Au2RbAs (Pnma); HSE06 hybrid DFT; calculated band-gap energy: 2.04 eV
RbNd2CuS4 (Cmcm); HSE06 hybrid DFT (remark: 4f levels left out); calculated band-gap energy: 1.81 eV